First-principles data

According to optB88-vdW, SnSeS4 [P2/m] (at 8 GPa) has a computed smallest direct gap of 1.077 eV.

According to r2SCAN meta-GGA, the Cu-Al compound CuAl5 [Pmmm] has a volume of 15.1 Å³ per atom.

According to DFT (PBEsol), zinc hafnium oxide (ZnHfO3) [Pnma] has a volume of 11.2 Å³ per atom.

According to HSE06 hybrid DFT, tin magnesium oxide (Sn3MgO4) [Amm2] has an electron effective mass of 0.31 electron masses.

According to DFT (PBEsol), the Rh-Zn-Sn compound RhZnSn [F-43m] has a density of states within about 0.2 eV of the Fermi level of 0.501 states/eV per atom, a mean Fermi velocity of 8.372 10⁵ m/s, a shear modulus (Hill average) of 24.76 GPa, a Young's modulus (Hill average) of 69.61 GPa, an elastic constant C11 of 150.6 GPa and an elastic constant C12 of 109.6 GPa.

At the r2SCAN meta-GGA level, SnHfO3 [R3m] (-4.5% biaxial strain in the (0001) plane, other dimensions held) (remark: without LO-TO splitting) shows a highest zone-center phonon of 723 cm⁻¹.

According to HISS+SOC, Cd2MgSeTe2 [Imm2] has a computed band gap of 1.90 eV.

At the r2SCAN meta-GGA level, W3VCN [Imm2] ((010)-plane biaxial strain: -1.5%) (remark: without LO-TO splitting) shows a highest zone-center phonon of 778 cm⁻¹.